Calculated properties

When HfO2, tetragonal, S.G. P42/nmc (in-plane cell vectors of the polar phase's (101) plane scaled by -2% biaxial strain, own orientation of lowest energy) is calculated with HSE06 on r2SCAN+rVV10 geometries (remark: the same calculation in r2SCAN+rVV10 missed its lab check), the relative energy (polar Pca2_1 film = 0) is 74.7 meV per formula unit.

We ran r2SCAN meta-GGA on t-HfO2:Ba (P42/nmc) with 3.12% Ba on the cation sublattice and 1.56% charge-compensating V_O on the O sublattice (polar-phase (111) in-plane lattice, ε_∥ = -1%, this phase in its lowest-energy epitaxial orientation, single quasirandom Hf31BaO63 supercell) (remark: the same calculation in r2SCAN+rVV10 missed its lab check; the tetragonal cell is distorted, and is tetragonal only on average) and found that its relative energy (polar Pca2_1 film = 0) is 53.4 meV per formula unit.

We ran HSE06 on r2SCAN+rVV10 geometries on Y-substituted polar orthorhombic Hf0.5Zr0.5O2 with Y on 6.25% of cation sites and 1.56% of the O sites vacant to compensate it (polar-phase (001) in-plane lattice, ε_∥ = +2%, this phase in its lowest-energy epitaxial orientation, single quasirandom Hf15Zr15Y2O63 supercell) (remark: not checked against measurements) and found that its relative energy (polar Pca2_1 film = 0) is -13.5 meV per formula unit.

When vacancy-compensated Gd-doped Hf0.5Zr0.5O2 (monoclinic, P21/c) with 6.25% Gd on cation sites and 1.56% vacancies on O sites (polar-phase (001) in-plane lattice, ε_∥ = +3%, this phase in its lowest-energy epitaxial orientation, single quasirandom Hf15Zr15Gd2O63 supercell) is calculated with DFT (PBEsol) (remark: not checked against measurements), the relative energy (polar Pca2_1 film = 0) is -105.7 meV per formula unit.

We ran r2SCAN meta-GGA on Ge:Hf0.5Zr0.5O2 in the antipolar Pbca phase, 6.25 cation% Ge (polar-phase (111) in-plane lattice, ε_∥ = -2%, this phase in its lowest-energy epitaxial orientation, single quasirandom Hf15Zr15Ge2O64 supercell) (remark: not checked against measurements) and found that its relative energy (polar Pca2_1 film = 0) is -2.6 meV per formula unit.

When t-ZrO2:Mg (P42/nmc) with 3.12% Mg on the cation sublattice and 1.56% charge-compensating V_O on the O sublattice (polar-phase (111) in-plane lattice, ε_∥ = 0%, this phase in its lowest-energy epitaxial orientation, single quasirandom Zr31MgO63 supercell) is calculated with r2SCAN meta-GGA (remark: the same calculation in r2SCAN+rVV10 missed its lab check), the relative energy (polar Pca2_1 film = 0) is 21.0 meV per formula unit.

When vacancy-compensated Sc-doped Hf0.5Zr0.5O2 in the antipolar Pbca structure, 6.25% Sc on cation sites, 1.56% V_O on O sites (polar-phase (001) in-plane lattice, ε_∥ = -2%, this phase in its lowest-energy epitaxial orientation, single quasirandom Hf15Zr15Sc2O63 supercell) is calculated with r2SCAN meta-GGA (remark: not checked against measurements), the relative energy (polar Pca2_1 film = 0) is -40.9 meV per formula unit.

We ran HSE06 on r2SCAN+rVV10 geometries on Ce-substituted Hf0.5Zr0.5O2 with the tetragonal P42/nmc structure and an Ce cation fraction of 6.25% (polar-phase (111) in-plane lattice, ε_∥ = +3%, this phase in its lowest-energy epitaxial orientation, single quasirandom Hf15Zr15Ce2O64 supercell) (remark: the same calculation in r2SCAN+rVV10 missed its lab check; the tetragonal cell is distorted, and is tetragonal only on average) and found that its relative energy (polar Pca2_1 film = 0) is 3.6 meV per formula unit.

When Ti:Hf0.5Zr0.5O2 in the antipolar Pbca phase, 6.25 cation% Ti (polar-phase (001) in-plane lattice, ε_∥ = -3%, this phase in its lowest-energy epitaxial orientation, single quasirandom Hf15Zr15Ti2O64 supercell) is calculated with DFT-LDA (remark: not checked against measurements), the relative energy (polar Pca2_1 film = 0) is -89.5 meV per formula unit.

When t-ZrO2:Gd (P42/nmc) with 6.25% Gd on the cation sublattice and 1.56% charge-compensating V_O on the O sublattice (polar-phase (111) in-plane lattice, ε_∥ = +1%, this phase in its lowest-energy epitaxial orientation, single quasirandom Zr30Gd2O63 supercell) is calculated with HSE06 on r2SCAN+rVV10 geometries (remark: the same calculation in r2SCAN+rVV10 missed its lab check), the relative energy (polar Pca2_1 film = 0) is 4.3 meV per formula unit.

We ran DFT-LDA on Ca-substituted polar orthorhombic HfO2 with Ca on 3.12% of cation sites and 1.56% of the O sites vacant to compensate it (polar-phase (001) in-plane lattice, ε_∥ = -2%, this phase in its lowest-energy epitaxial orientation, single quasirandom Hf31CaO63 supercell) (remark: not checked against measurements) and found that its relative energy (polar Pca2_1 film = 0) is -25.4 meV per formula unit.

We ran DFT-LDA on monoclinic (P21/c) HfO2 with Ce on 6.25% of the cation sites (clamped to the polar phase's (111) plane at -2% biaxial strain, in its own lowest orientation, one quasi-random Hf30Ce2O64 cell) (remark: not checked against measurements; the monoclinic phase is strongly distorted) and found that its relative energy (polar Pca2_1 film = 0) is 24.2 meV per formula unit.

When Sr-substituted polar orthorhombic ZrO2 with Sr on 3.12% of cation sites and 1.56% of the O sites vacant to compensate it (polar-phase (001) in-plane lattice, ε_∥ = +1%, this phase in its lowest-energy epitaxial orientation, single quasirandom Zr31SrO63 supercell) is calculated with r2SCAN meta-GGA (remark: not checked against measurements), the relative energy (polar Pca2_1 film = 0) is -5.3 meV per formula unit.

When vacancy-compensated Ba-doped ZrO2 (monoclinic, P21/c) with 3.12% Ba on cation sites and 1.56% vacancies on O sites (polar-phase (001) in-plane lattice, ε_∥ = 0%, this phase in its lowest-energy epitaxial orientation, single quasirandom Zr31BaO63 supercell) is calculated with r2SCAN meta-GGA (remark: not checked against measurements), the relative energy (polar Pca2_1 film = 0) is -29.4 meV per formula unit.

We ran HSE06 on r2SCAN+rVV10 geometries on polar orthorhombic (Pca21) ZrO2 (clamped to the polar phase's (111) plane at -1% biaxial strain, in its own lowest orientation) (remark: not checked against measurements) and found that its relative energy (polar Pca2_1 film = 0) is 0.0 meV per formula unit.

We ran HSE06 on r2SCAN+rVV10 geometries on antipolar orthorhombic (Pbca) ZrO2 with Ca on 3.12% of the cation sites and compensating vacancies on 1.56% of the O sites (clamped to the polar phase's (111) plane at +3% biaxial strain, in its own lowest orientation, one quasi-random Zr31CaO63 cell) (remark: not checked against measurements) and found that its relative energy (polar Pca2_1 film = 0) is 13.3 meV per formula unit.

When polar orthorhombic (Pca21) HfO2 with Mg on 3.12% of the cation sites and compensating vacancies on 1.56% of the O sites (clamped to the polar phase's (001) plane at 0% biaxial strain, in its own lowest orientation, one quasi-random Hf31MgO63 cell) is calculated with r2SCAN meta-GGA (remark: not checked against measurements), the relative energy (polar Pca2_1 film = 0) is 0.0 meV per formula unit.

When Al-substituted polar orthorhombic HfO2 with Al on 6.25% of cation sites and 1.56% of the O sites vacant to compensate it (polar-phase (001) in-plane lattice, ε_∥ = -3%, this phase in its lowest-energy epitaxial orientation, single quasirandom Hf30Al2O63 supercell) is calculated with DFT (PBEsol) (remark: not checked against measurements), the relative energy (polar Pca2_1 film = 0) is -55.3 meV per formula unit.